First-principles data

formula; space group; functional; remark; formation enthalpy [eV/atom]; experiment
Ni₂Si; Pmmn; PBEsol; -; -0.57; Ni2Si (anti-PbCl2 type, low-temperature form, Pnma): formation enthalpy -0.455 eV/atom (298 K)
AgCuHgSnSe4; I-4; r2SCAN; -; -0.32; -
Zn₃MgSi₄As₈; P1; PBEsol; -; -0.19; -
InZn₂LiSe₄; I4̄2m; SCAN; doubtful: it includes the strain energy of another functional's geometry; -0.89; -
MgSr₂TeO₆; C2/m; LDA; doubtful: it includes the strain energy of another functional's geometry; -2.71; -
Ti₃O; Cmcm; r2SCAN; -; -1.27; -
CuSiS3; Pmma; rVV10; -; -0.47; -
Fr2HfF6; P-3m1; PBEsol; -; -3.40; -
Cu₂MgBa; R3̄m; HSE06; -; -0.08; -
SnAgNi; I4/mmm; PBEsol; -; -0.03; -
Ni₂ReTi₃; P4/mmm; PBEsol; -; -0.41; -
MgSeO₄; I4̄; RPA@r2SCAN; -; -1.57; MgSeO4 (phase not stated): formation enthalpy -968.51 kJ/mol, or -1.673 eV/atom (298 K)
InAuRhY; Pmmm; HSE06; -; -0.69; -
Zn₂GeO₄; Cmmm; MS2; -; -1.58; -
Al6N2P3As; P3m1; WC; -; -0.56; -
BaSrRh4Ge2As2; Amm2; PET-OMAD-S (machine-learned potential); -; -0.79; -
Li2SrTiO4; I-42m; BEEF-vdW; -; -2.80; -
GaAl6As7; R3m; PET-OMat-S (machine-learned potential); -; -0.46; -
Ru₃NbTa; Cmcm; SCAN+rVV10; -; -0.27; -
AlTi₄Mg₃; P4/mmm; rSCAN; -; 0.10; -
Na2Mg2AsSb; P4mm; r2SCAN; -; -0.71; -
Mn₃Nb₂Si; R3̄m; HSE06; doubtful: the cells may be in different spin or electronic states, so their differences needn't come from the stated change; 0.00; -
ZrTiBSe; P-6m2; LAK; -; -1.02; -
NiTaB; Cmcm; PBEsol; -; -0.66; -
In₄Sr₃; Immm; r2SCAN+SOC; -; -0.56; -
TaLi₃Te₄; P4̄3m; HSE06; -; -0.79; -
RuNb₂Ti₂; R3̄m; RPA@r2SCAN; -; -0.18; -
GeBiTe₂Se; C2; MACE-MPA-0+D3(BJ) (machine-learned potential); -; -0.21; -
In3Al2P2Sb3; R3m; r2SCAN; -; -0.29; -
Al₂GaSb₃; C222; r2SCAN; -; -0.26; -
AlIn₄As₅; Imm2; SevenNet-l3i5 (machine-learned potential); -; -0.29; -
AuNaK₂O; P4/mmm; SOGGA11; -; -0.36; -